At the r2SCAN on HSE06 geometries level, Cd on Si's site in α-quartz SiO2 (space group P3221) (charge +2, spin 2, about C2 symmetry, nucleus: O with 1 Si at 1.68 Å and 1 Cd at 2.13 Å, with the most spin, mean of 4 alike) (remark: a lower, rearranged state exists; the ground state is unsure; in a test radical the isotropic part was over 25% off the all-electron value) shows a Fermi contact hyperfine coupling a_iso of ¹⁷O of -23.5 MHz and an axial component of the ¹⁷O hyperfine tensor, (A∥ − A_iso)/2 of -29.6 MHz.
According to HSE, C(Al)-Mg(Al) in alpha-Al₂O₃ (charge +1, spin 1/2, about C1 symmetry, nucleus: O with 2 Al at 1.82 to 1.91 Å and 1 Mg at 1.96 Å, with the most spin) has a Fermi contact hyperfine coupling a_iso of ¹⁷O of -47.4 MHz, an axial component of the ¹⁷O hyperfine tensor, (A∥ − A_iso)/2 of -125 MHz, a ¹⁷O nuclear quadrupole coupling e²Qq/h of -14.1 MHz, an asymmetry parameter of the electric-field-gradient (EFG) tensor of 0.07, a Voronoi atomic spin population ρ of 0.813 electrons and a s-orbital spin population in the atom's PAW sphere of 0.012 electrons.
At the HSE level, Rhᵢ in monoclinic HfO₂ (space group P2₁/c) (charge 0, spin 1/2, about C1 symmetry, nucleus: O with 3 Hf at 2.10 to 2.14 Å and 1 Rh at 2.22 Å, 2.22 Å from the atom with the most spin) (remark: this charge is never the stable one) shows a Fermi contact hyperfine coupling a_iso of ¹⁷O of -50.6 MHz, an axial component of the ¹⁷O hyperfine tensor, (A∥ − A_iso)/2 of -9.41 MHz, a Voronoi atomic spin population ρ of 0.057 electrons, a s-orbital spin population in the atom's PAW sphere of 0.006 electrons and a spin-up minus spin-down p occupation in the atom's PAW sphere of 0.043 electrons.
At the DD-PBE0 on HSE06 geometries level, Ti(Mg)-V(O) in MgO (charge -1, spin 3/2, about C4v symmetry, nucleus: O with 6 Mg at 2.09 to 2.13 Å, 4.5 Å from the atom with the most spin, mean of 4 alike) shows a Fermi contact hyperfine coupling a_iso of ¹⁷O of 1.88 MHz, an axial component of the ¹⁷O hyperfine tensor, (A∥ − A_iso)/2 of 0.15 MHz, a ¹⁷O nuclear quadrupole coupling e²Qq/h of 0.05 MHz and a Voronoi atomic spin population ρ of -0.003 electrons.
According to PBEsol on HSE06 geometries, La(Zr)-V(O) in baddeleyite (ZrO₂) (charge -2, spin 1/2, on the O site with 3 Zr at a mean 2.09 Å, about C1 symmetry, nucleus: O with 3 Zr at 2.06 to 2.14 Å, 3.72 Å from the atom with the most spin) has a Fermi contact hyperfine coupling a_iso of ¹⁷O of -12.7 MHz, an axial component of the ¹⁷O hyperfine tensor, (A∥ − A_iso)/2 of -2.64 MHz, a ¹⁷O nuclear quadrupole coupling e²Qq/h of 0.62 MHz and a Voronoi atomic spin population ρ of 0.045 electrons.
At the r2SCAN on HSE06 geometries level, Sc(Hf)-V(O) in ordered Hf₀.₅Zr₀.₅O₂ (space group Pc) (polar orthorhombic phase, Hf and Zr in alternate (001) planes, charge 0, spin 1/2, on the O site with 2 Hf and 1 Zr at a mean 2.11 Å, about C1 symmetry, nucleus: O with 1 Hf at 2.03 Å, 1 Zr at 2.13 Å and 1 Sc at 2.14 Å, 3.15 Å from the atom with the most spin) (remark: in a test radical the isotropic part was over 25% off the all-electron value) shows a Fermi contact hyperfine coupling a_iso of ¹⁷O of -13.2 MHz and an axial component of the ¹⁷O hyperfine tensor, (A∥ − A_iso)/2 of -3.14 MHz.
At the r2SCAN on HSE06 geometries level, Co(La) in hexagonal La₂O₃ (space group P3̄m1) (charge +3, spin 5/2, about Cs symmetry, nucleus: O with 1 Co at 1.83 Å and 3 La at 2.40 to 2.44 Å, 1.83 Å from the atom with the most spin) (remark: a lower, rearranged state exists; in a test radical the isotropic part was over 25% off the all-electron value) shows a Fermi contact hyperfine coupling a_iso of ¹⁷O of -16.6 MHz and an axial component of the ¹⁷O hyperfine tensor, (A∥ − A_iso)/2 of -4.26 MHz.
At the DD-PBE0 on HSE06 geometries level, Hᵢ-Hᵢ in ZrSiO₄ (space group I4₁/amd) (charge -1, spin 1/2, about C1 symmetry, nucleus: O with 1 Si at 1.61 Å and 2 Zr at 2.18 to 2.19 Å, 2.19 Å from the atom with the most spin) (remark: this charge is never the stable one) shows a Fermi contact hyperfine coupling a_iso of ¹⁷O of 4.41 MHz, an axial component of the ¹⁷O hyperfine tensor, (A∥ − A_iso)/2 of -1.61 MHz, a ¹⁷O nuclear quadrupole coupling e²Qq/h of -2.81 MHz and a Voronoi atomic spin population ρ of 0.032 electrons.
According to PBEsol on HSE06 geometries, N(O)-V(Y) in cubic Y₂O₃ (charge 0, spin 1, on the Y site with 6 O at a mean 2.28 Å, about C1 symmetry, nucleus: O with 3 Y at 2.13 to 2.24 Å, 3.56 Å from the atom with the most spin) has a Fermi contact hyperfine coupling a_iso of ¹⁷O of -0.78 MHz, an axial component of the ¹⁷O hyperfine tensor, (A∥ − A_iso)/2 of -0.68 MHz, a ¹⁷O nuclear quadrupole coupling e²Qq/h of -0.71 MHz and a Voronoi atomic spin population ρ of 0.009 electrons.
At the PBEsol on HSE06 geometries level, C(O)-V(O) in beta-Ga₂O₃ (space group C2/m) (charge -1, spin 1/2, on the O site with 3 Ga at a mean 1.91 Å and the O site with 4 Ga at a mean 2.01 Å, about Cs symmetry, nucleus: O with 4 Ga at 1.89 to 2.06 Å, 1.89 Å from the atom with the most spin) (remark: this charge is never the stable one) shows a Fermi contact hyperfine coupling a_iso of ¹⁷O of -43.7 MHz, an axial component of the ¹⁷O hyperfine tensor, (A∥ − A_iso)/2 of -8.64 MHz, a ¹⁷O nuclear quadrupole coupling e²Qq/h of -2.15 MHz and a Voronoi atomic spin population ρ of 0.056 electrons.